compound & symmetry & system & method & remark & result & expt. \\
\hline
Fe2Al & I4_1/amd, #141 & (110) face, 7.6 Å film & PBEsol & - & DOS within ~0.2 eV of E_F 0.889 states/eV per atom; near-E_F spin polarization -52.27 %; maximum local spin moment 2.573 μ_B & - \\
AgAl & Fd-3m, #227 & (001) face, 8.0 Å film & MS-PBEl & - & DOS within ~0.2 eV of E_F 0.454 states/eV per atom & - \\
WMoGe4 & P4/mmm, #123 & - & r2SCAN+SOC & - & DOS within ~0.2 eV of E_F 0.197 states/eV per atom & - \\
CoPd3 & R-3m, #166 & - & PBEsol & - & DOS within ~0.2 eV of E_F 1.081 states/eV per atom; ⟨v_F⟩ 3.520 10⁵ m/s; near-E_F spin polarization -49.53 %; maximum local spin moment 2.010 μ_B & CoPd3 (phase not stated): ordered moment = 1.92 μB (for Co, neutron diffraction) \\
SrZnSn2 & P2_1/m, #11 & - & WC & - & DOS within ~0.2 eV of E_F 0.244 states/eV per atom; Hill shear modulus 23.64 GPa; E_VRH 60.72 GPa; isotropic Poisson ratio (VRH) 0.284; longitudinal wave velocity of the polycrystalline aggregate 3.607 km/s; v_t (polycrystal) 1.980 km/s & - \\
AuAg & P-6m2, #187 & (11-20) face, 5.7 Å film & r2SCAN+rVV10 & - & DOS within ~0.2 eV of E_F 0.344 states/eV per atom & - \\
In6Sn7 & R-3m, #166 & (10-11) face, 10.9 Å film & WC & - & DOS within ~0.2 eV of E_F 0.529 states/eV per atom & - \\
LaCoGe3 & I4mm, #107 & - & optPBE-vdW & - & DOS within ~0.2 eV of E_F 0.385 states/eV per atom & - \\
Ag3CuIn3 & P6_3/mmc, #194 & (0001) face, 11.2 Å film & rev-vdW-DF2 & - & DOS within ~0.2 eV of E_F 0.390 states/eV per atom & - \\
Ti5WZn2 & I4/mmm, #139 & (100) face, 6.8 Å film & r²SCAN & - & DOS within ~0.2 eV of E_F 1.437 states/eV per atom & - \\
LaYAgCu & F-43m, #216 & (110) face, 12.7 Å film & WC & - & DOS within ~0.2 eV of E_F 0.984 states/eV per atom & - \\
Sc3HfCu2 & P4mm, #99 & (110) face, 9.0 Å film & HSE06 & - & DOS within ~0.2 eV of E_F 0.601 states/eV per atom; near-E_F spin polarization 13.20 %; maximum local spin moment 0.262 μ_B & - \\
PtAu3 & P4/mmm & (110) surface, 4.1 Å film & r²SCAN & - & DOS within ~0.2 eV of E_F 0.625 states/eV per atom & - \\
La5YSb6 & C2/m, #12 & (010) face, 6.8 Å film & r2SCAN+SOC & doubtful & DOS within ~0.2 eV of E_F 0.454 states/eV per atom & - \\
In4GaTe5 & Immm, #71 & (010) face, 12.3 Å film & HSE06 & doubtful & DOS within ~0.2 eV of E_F 0.269 states/eV per atom & - \\
La4RhPd & P4/mcc, #124 & (101) face, 7.1 Å film & PBEsol & - & DOS within ~0.2 eV of E_F 1.228 states/eV per atom & - \\
Ir & R-3m, #166 & - & SG4 & - & DOS within ~0.2 eV of E_F 1.055 states/eV per atom; ⟨v_F⟩ 5.388 10⁵ m/s & - \\
Rh8Co & I4/mmm, #139 & (001) face, 3.7 Å film & HISS & not the ground state & DOS within ~0.2 eV of E_F 0.370 states/eV per atom; near-E_F spin polarization -47.57 %; maximum local spin moment 2.195 μ_B & - \\
FePd3 & R-3m, #166 & - & LDA & - & DOS within ~0.2 eV of E_F 0.993 states/eV per atom; ⟨v_F⟩ 3.512 10⁵ m/s; near-E_F spin polarization -27.88 %; maximum local spin moment 3.052 μ_B & FePd3 (AuCu3 type, Pm-3m): ordered moment = 2.73 μB (for Fe, literature value, atomic order possibly incomplete) \\
CoPtCu & P4mm, #99 & (110) face, 3.8 Å film & r2SCAN+rVV10 & - & DOS within ~0.2 eV of E_F 0.634 states/eV per atom; near-E_F spin polarization -44.99 %; maximum local spin moment 2.215 μ_B & - \\
AgCu5Zn4 & P4/mmm, #123 & (101) face, 11.4 Å film & PBEsol & doubtful: the k-mesh, or the interpolation on it, may be too coarse & DOS within ~0.2 eV of E_F 0.253 states/eV per atom & - \\
HfZr4N & P-1, #2 & (110) face, 3.7 Å film & HSE03 & - & DOS within ~0.2 eV of E_F 1.017 states/eV per atom & - \\
Au2Cu13 & P-1, #2 & (010) face, 10.8 Å film & r²SCAN & - & DOS within ~0.2 eV of E_F 0.284 states/eV per atom & - \\
NbV6Mo2 & - & (001) slab, about 9 Å thick (on the ordered crystal's own axes), with Cr for the outermost V & HSE06 & - & DOS within ~0.2 eV of E_F 0.790 states/eV per atom & - \\